Calculated properties

F adatom on free-standing monolayer 2H-WTe2 | dielectric-dependent range-separated hybrid r²SCAN (remark: one charge is never the lowest in HSE06 (negative U); such values missed their lab check) | ε(1+/0) − Ev: 0.59 eV | Ec − ε(1+/0): 1.31 eV | Fermi-level position of the +1/0 charge-state transition, with the vacuum level as zero: -4.61 eV | ε(0/1-) − Ev: 0.70 eV | Ec − ε(0/1-): 1.21 eV | Fermi-level position of the 0/-1 charge-state transition, with the vacuum level as zero: -4.51 eV
an extra La atom in amorphous Si4O5N2, mean over cells' lowest sites | r²SCAN+rVV10 on r²SCAN geometries (remark: not checked against measurements; a learned potential made the glass) | ε(3+/1+) − Ev: 0.90 eV | ε(1+/0) − Ev: 3.51 eV
cubic La2O3 (Ia-3), ruthenium interstitial defect (Ru_i) | r²SCAN with HSE06 band edges (remark: a lower state may be missing; less sure for a partly filled d or f shell; r2SCAN misplaces the host's 4f levels; the host's gap may be too narrow) | ε(3+/2+) − Ev: 1.73 eV | Ec − ε(3+/2+): 3.20 eV | ε(2+/1+) − Ev: 3.23 eV | Ec − ε(2+/1+): 1.69 eV | ε(1+/0) − Ev: 3.57 eV | Ec − ε(1+/0): 1.36 eV
Co_W–H_ad complex in free-standing monolayer 2H-WSe2 | r²SCAN+rVV10 (remark: such values missed their lab check) | ε(1+/0) − Ev: 0.18 eV | Ec − ε(1+/0): 1.52 eV | Fermi-level position of the +1/0 charge-state transition, with the vacuum level as zero: -5.17 eV | ε(0/1-) − Ev: 1.16 eV | Ec − ε(0/1-): 0.54 eV | Fermi-level position of the 0/-1 charge-state transition, with the vacuum level as zero: -4.18 eV
rutile SnO2, technetium-for-tin substitution (TcSn), in its lowest form at each charge | hybrid DFT (HSE06) (remark: not checked against measurements) | ε(1+/0) − Ev: 1.53 eV | pressure coefficient of ε(+1/0) − EV: 13 meV/GPa | shift per unit pressure of the (+1/0) trap depth measured from the conduction band edge, EC − ET: 42 meV/GPa
Ga3AlP4 (P-43m), Pt on Al's site, an ordered alloy | hybrid DFT (HSE06) (remark: spin-orbit coupling matters here, and is left out; less sure for a partly filled d or f shell; a lower state may be missing) | ε(1-/2-) − Ev: 1.68 eV | Ec − ε(1-/2-): 0.61 eV
ZrHfO4 (Pc), tungsten-for-hafnium substitution adjacent to an oxygen vacancy defect (WHf–VO), an ordered alloy, in its lowest form at each charge | DD-r²SCAN (remark: not checked against measurements) | ε(4+/3+) − Ev: 3.24 eV | pressure coefficient of ε(+4/+3) − EV: -15 meV/GPa | shift per unit pressure of the (+4/+3) trap depth measured from the conduction band edge, EC − ET: 28 meV/GPa
Si, substitutional antimony atom adjacent to a substitutional tellurium atom (SbSi–TeSi), in its lowest form at each charge | DFT (r2SCAN) | ε(1+/0) − Ev: 0.69 eV | pressure coefficient of ε(+1/0) − EV: -12 meV/GPa | shift per unit pressure of the (+1/0) trap depth measured from the conduction band edge, EC − ET: -6 meV/GPa
tetragonal HfSiO4 (I41/amd), silicon antisite on the hafnium site (SiHf), net spin 2 μB at charge +2 and 1 μB at charge +1 | HISS (remark: the same atoms are lower as another defect; this method missed its lab check) | ε(2+/1+) − Ev: 0.93 eV | Ec − ε(2+/1+): 7.28 eV
cubic Sc2O3, magnesium-for-scandium substitution (MgSc), on the Sc site with 6 O neighbours at a mean 2.12 Å, net spin 2 μB at charge +1 and 1 μB at charge 0 | DFT (r2SCAN) (remark: the same atoms are lower as another defect; one charge would lose its carrier to a band; the host itself traps this carrier about as well; this method missed its lab check) | ε(1+/0) − Ev: -0.03 eV | Ec − ε(1+/0): 4.46 eV
alpha-quartz SiO2 (P3221), germanium-for-silicon substitution adjacent to an oxygen vacancy defect (GeSi–VO), net spin 1 μB at charge +1 and 0 μB at charge 0, in a metastable form at charge +1 | DD-r²SCAN (remark: one charge is never the lowest (negative U)) | ε(1+/0) − Ev: 3.48 eV | Ec − ε(1+/0): 7.10 eV
beta-Ga2O3, lead-for-gallium substitution (PbGa), on the Ga site with 6 O neighbours at a mean 2.00 Å, net spin 0 μB at charge +1 and 1 μB at charge 0 | HISS (remark: one charge is never the lowest (negative U); this method missed its lab check) | ε(1+/0) − Ev: 4.18 eV | Ec − ε(1+/0): 1.21 eV
cubic Al3GaP4 (P-43m), sodium-for-gallium substitution (NaGa), an ordered alloy | DD-RSH-CAM (remark: not converged with the cell's size) | ε(1+/0) − Ev: 0.26 eV | Ec − ε(1+/0): 2.20 eV
alpha-Al2O3 (R-3c), C on Al's site next to a vacancy of O, net spin 1 μB at charge -2 and 0 μB at charge -3, in a metastable form at charge -2 | DFT (r2SCAN) (remark: it has rearranged away from the named sites; the same atoms are lower as another defect; one charge is never the lowest (negative U); a lower electronic state was found; this method missed its lab check) | ε(2-/3-) − Ev: 1.96 eV | Ec − ε(2-/3-): 5.19 eV
cubic Al3InP4 (P-43m), gold-for-aluminum substitution (AuAl), an ordered alloy | G₀W₀@r²SCAN + r²SCAN relaxation energies (remark: spin-orbit coupling matters here, and is left out; less sure for a partly filled d or f shell; the host's gap may be too narrow; not converged with the cell's size; not checked against measurements) | ε(1-/2-) − Ev: 1.58 eV
tetragonal Al2SbAs (P-4m2), selenium-for-arsenic substitution (SeAs), an ordered alloy | r²SCAN+rVV10 with HSE06 band edges + a hydrogenic model with r²SCAN's band mass (remark: spin-orbit coupling matters here, and is left out; this method missed its lab check) | ε(1+/0) − Ev: 1.31 eV | Ec − ε(1+/0): 0.02 eV
β-Si3N4 (P63/m), magnesium-for-silicon substitution adjacent to a silicon antisite on the nitrogen site (MgSi–SiN), on the N site with 3 Si neighbours at a mean 1.73 Å, net spin 0 μB at charge +1 and 1 μB at charge 0 | DD-r²SCAN | ε(1+/0) − Ev: 3.48 eV | Ec − ε(1+/0): 3.47 eV
cubic Y2O3 (Ia-3), iron-for-yttrium substitution (FeY), on the Y site with 6 O neighbours at a mean 2.28 Å, net spin 4 μB at charge -1 and 3 μB at charge -2, in a metastable form at charge -1 | DFT (r2SCAN) (remark: this method missed its lab check) | ε(1-/2-) − Ev: 4.24 eV | Ec − ε(1-/2-): 0.43 eV
orthorhombic Si2CN4 (Aea2), copper-for-carbon substitution (CuC) | hybrid DFT (HSE06) (remark: less sure for a partly filled d or f shell; the carriers may be the host's own; a charge may not be stable; the host's gap may be too narrow; this method missed its lab check) | ε(2-/3-) − Ev: 4.00 eV | Ec − ε(2-/3-): 1.78 eV
greenockite (CdS), barium-for-cadmium substitution (BaCd) | DD-RSH-CAM | ε(1+/0) − Ev: 0.15 eV | Ec − ε(1+/0): 2.66 eV
ZrSiO4 (I41/amd), interstitial H, net spin 1 μB at charge 0 and 0 μB at charge -1, in a metastable form at charge 0 | DD-r²SCAN (remark: one charge is never the lowest (negative U)) | ε(0/1-) − Ev: 4.14 eV | Ec − ε(0/1-): 3.54 eV
hexagonal MoTe2, vanadium-for-molybdenum substitution | r²SCAN+rVV10 with HSE06 band edges (remark: less sure for a partly filled d or f shell; this method missed its lab check) | ε(0/1-) − Ev: 0.36 eV | Ec − ε(0/1-): 0.83 eV
tetragonal AlGaSb2 (P-4m2), nickel-for-gallium substitution (NiGa), an ordered alloy | hybrid DFT (HSE06) (remark: spin-orbit coupling matters here, and is left out; may be too deep; less sure for a partly filled d or f shell; a charge may not be stable; this method missed its lab check) | ε(1-/2-) − Ev: 0.89 eV | Ec − ε(1-/2-): 0.20 eV
ZnTe (F-43m), Ti on Zn's site, in its lowest form at each charge | hybrid DFT (HSE06) (remark: not checked against measurements) | ε(1+/0) − Ev: 0.65 eV | pressure coefficient of ε(+1/0) − EV: -9 meV/GPa | shift per unit pressure of the (+1/0) trap depth measured from the conduction band edge, EC − ET: 118 meV/GPa
ordered inverse spinel SnZn2O4 (P4122), molybdenum interstitial defect (Mo_i) | hybrid DFT (HSE06) (remark: a lower state may be missing; the guest may have taken a host atom's site; less sure for a partly filled d or f shell; the host's gap may be too narrow; this method missed its lab check) | ε(4+/3+) − Ev: 1.80 eV | Ec − ε(4+/3+): 1.51 eV
AlN, silicon-for-aluminum substitution adjacent to an aluminum vacancy defect (SiAl–VAl), net spin 2 μB at charge +2 and 3 μB at charge +1, in a metastable form at charge +2 | HISS (remark: may be a broken-symmetry spin state; the spin is unsure; the pair isn't bound at some charges; this method missed its lab check) | ε(2+/1+) − Ev: 0.73 eV | Ec − ε(2+/1+): 5.88 eV
anatase TiO2 (I41/amd), N on O's site, net spin 1 μB at charge +4 and 2 μB at charge +3, in a metastable form at charge +4 | DFT (r2SCAN) (remark: it has rearranged away from the named sites; one charge is never the lowest (negative U); this method missed its lab check) | ε(4+/3+) − Ev: 1.51 eV | Ec − ε(4+/3+): 1.01 eV
bixbyite In2O3 (Ia-3), Tc on In's site, on the In site with 6 O neighbours at a mean 2.19 Å, net spin 2 μB at charge +2 and 3 μB at charge +1, in a metastable form at charge +1 | hybrid DFT (HSE06) | ε(2+/1+) − Ev: 1.63 eV | Ec − ε(2+/1+): 0.97 eV
1T-HfS2, platinum interstitial defect (Pt_i) | G₀W₀@r²SCAN + r²SCAN+rVV10 relaxation energies (remark: a lower state may be missing; spin-orbit coupling matters here, and is left out; less sure for a partly filled d or f shell; not converged with the cell's size; not checked against measurements) | ε(2+/0) − Ev: 0.75 eV
zinc blende ZnS, carbon interstitial defect (C_i) | hybrid DFT (HSE06) (remark: a lower state may be missing; a charge may not be stable; the host's gap may be too narrow; this method missed its lab check) | ε(3+/2+) − Ev: 0.50 eV | Ec − ε(3+/2+): 2.88 eV | ε(2+/1+) − Ev: 0.68 eV | Ec − ε(2+/1+): 2.70 eV
Hf on N's site in free-standing monolayer h-BN | dielectric-dependent range-separated hybrid r²SCAN (remark: a charge is only barely stable; such values missed their lab check) | ε(2+/1+) − Ev: 0.09 eV | Fermi-level position of the +2/+1 charge-state transition, with the vacuum level as zero: -7.75 eV
AlSb, iodine-for-antimony substitution (ISb) | hybrid DFT (HSE06) (remark: spin-orbit coupling matters here, and is left out; a charge may not be stable) | ε(0/2-) − Ev: 1.75 eV | Ec − ε(0/2-): 0.00 eV